breithauptite (NiSb) | r²SCAN | density: 8.75 g/cm³ | energy above competing phases: -76 meV/atom | cohesive energy: 3.85 eV/atom | states at Fermi level: 0.43 per eV per atom; vs experimental value: density = 8.23 g/cm³ (breithauptite, specific gravity)
La2CCl (space group #166) | r2SCAN+rVV10 | density: 5.79 g/cm³ | energy above competing phases: -49 meV/atom | cohesive energy: 5.67 eV/atom | states at Fermi level: 0.40 per eV per atom
Sm2Ir3Ge5 (space group #72) | r²SCAN | density: 11.27 g/cm³ | energy above competing phases: -24 meV/atom | states at Fermi level: 0.34 per eV per atom
V2RhC (space group P63/mmc) | r²SCAN | density: 7.92 g/cm³ | energy above competing phases: 14 meV/atom | cohesive energy: 6.15 eV/atom | states at Fermi level: 0.77 per eV per atom
Tl3HoS3 (space group #11) | r2SCAN+rVV10 | density: 7.39 g/cm³ | energy above competing phases: -8 meV/atom
Gd2Be2GeO7 (space group P-421m) | r²SCAN | density: 6.39 g/cm³ | energy above competing phases: -28 meV/atom | cohesive energy: 6.37 eV/atom
PdSe4S2I2 (space group P-1) | optB86b-vdW | density: 4.95 g/cm³ | energy above competing phases: 52 meV/atom
SrAg10Al2 (space group #71) | r²SCAN | density: 8.28 g/cm³ | energy above competing phases: 32 meV/atom | cohesive energy: 3.00 eV/atom | states at Fermi level: 0.30 per eV per atom
Fe2MnGa (space group #139) | r²SCAN | density: 7.47 g/cm³ | energy above competing phases: 86 meV/atom | cohesive energy: 3.90 eV/atom | states at Fermi level: 0.93 per eV per atom
C14 MgCo2 | r²SCAN | density: 5.97 g/cm³ | energy above competing phases: 24 meV/atom | cohesive energy: 3.70 eV/atom | states at Fermi level: 0.78 per eV per atom
Li4CaSb2 (space group #166) | r2SCAN+rVV10 | density: 3.42 g/cm³ | energy above competing phases: 10 meV/atom | cohesive energy: 2.92 eV/atom
Hf5Te4 (space group I4/m) | vdW-DF-cx | density: 11.04 g/cm³ | energy above competing phases: -17 meV/atom | states at Fermi level: 0.58 per eV per atom
FeRh10B3 (space group #225) | r²SCAN | density: 10.55 g/cm³ | energy above competing phases: 55 meV/atom | cohesive energy: 5.73 eV/atom | states at Fermi level: 0.73 per eV per atom
A15 V3Ge (space group Pm-3n), no spin | r²SCAN | density: 7.05 g/cm³ | cohesive energy: 4.86 eV/atom | states at Fermi level: 1.593 per eV per atom
Na2MgBr4 (space group Cmmm) | r²SCAN | density: 3.24 g/cm³ | energy above competing phases: 5 meV/atom | cohesive energy: 3.08 eV/atom
Fe3Ga3Ge2 (space group #2) | r²SCAN | density: 7.66 g/cm³ | energy above competing phases: 168 meV/atom | cohesive energy: 3.70 eV/atom | states at Fermi level: 0.41 per eV per atom
Ti8O13 (space group #148) | r²SCAN | density: 4.08 g/cm³ | energy above competing phases: 28 meV/atom | cohesive energy: 6.72 eV/atom
DyNiZn (space group #189) | r²SCAN | density: 9.14 g/cm³ | energy above competing phases: 1 meV/atom | states at Fermi level: 0.70 per eV per atom
K2NaInAs2 (space group #72) | r2SCAN+rVV10 | density: 3.53 g/cm³ | energy above competing phases: 9 meV/atom | cohesive energy: 2.61 eV/atom; vs experimental value: K2NaInAs2 (orthorhombic): density = 3.461 g/cm³ (calculated from X-ray cell)
Mn3FeS6 (space group #148) | r²SCAN | density: 3.88 g/cm³ | energy above competing phases: 53 meV/atom | cohesive energy: 4.00 eV/atom | states at Fermi level: 0.31 per eV per atom
cubic Li3Bi | r²SCAN | density: 5.06 g/cm³ | energy above competing phases: 6 meV/atom | cohesive energy: 2.38 eV/atom; vs experimental value: density = 5.03 g/cm³ (X-ray density)
NaAsTe2 (space group #15) | r2SCAN+rVV10 | density: 4.81 g/cm³ | energy above competing phases: 25 meV/atom | cohesive energy: 2.72 eV/atom
AlHfN2 (space group #123) | r²SCAN | density: 9.27 g/cm³ | energy above competing phases: 474 meV/atom | cohesive energy: 6.18 eV/atom | states at Fermi level: 0.20 per eV per atom
orthorhombic ZnGeN2 (space group Pna21) | r²SCAN | density: 6.07 g/cm³ | energy above competing phases: -229 meV/atom | cohesive energy: 4.07 eV/atom
SrMg5Hg2 (space group Immm) | r²SCAN | density: 5.07 g/cm³ | energy above competing phases: 10 meV/atom | cohesive energy: 1.68 eV/atom | states at Fermi level: 0.46 per eV per atom
BiMoO4 (space group #63) | r²SCAN | density: 7.54 g/cm³ | energy above competing phases: 8 meV/atom | cohesive energy: 5.04 eV/atom | states at Fermi level: 0.19 per eV per atom
Ba2O(OH)2 (space group #166) | r²SCAN | density: 4.57 g/cm³ | energy above competing phases: 47 meV/atom | cohesive energy: 4.59 eV/atom
Sc2Ni21B6 (space group Fm-3m) | r²SCAN | density: 8.04 g/cm³ | energy above competing phases: -12 meV/atom | cohesive energy: 5.29 eV/atom | states at Fermi level: 0.51 per eV per atom
Bi3SeS2 (space group #164) | rev-vdW-DF2 | density: 7.52 g/cm³ | energy above competing phases: 35 meV/atom | states at Fermi level: 0.10 per eV per atom
Zr3Al3C5 (space group P63/mmc) | r²SCAN | density: 5.13 g/cm³ | energy above competing phases: -3 meV/atom | cohesive energy: 6.68 eV/atom | states at Fermi level: 0.08 per eV per atom; vs experimental value: density = 5.02 g/cm³ (ceramic)
ThMoC2 (space group #62) | r²SCAN | density: 10.28 g/cm³ | energy above competing phases: 12 meV/atom | cohesive energy: 7.04 eV/atom | states at Fermi level: 0.22 per eV per atom
Nb2VC2 (space group #12) | r²SCAN | density: 7.09 g/cm³ | energy above competing phases: 39 meV/atom | cohesive energy: 7.16 eV/atom | states at Fermi level: 0.41 per eV per atom